| compound | theory | remark | mean conduction-band effective mass [m_e] |
|---|---|---|---|
| amorphous InGaZnO4 of low density (5.53 g/cm³) | r2SCAN | a learned potential made the glass; not checked against measurements | 0.254 |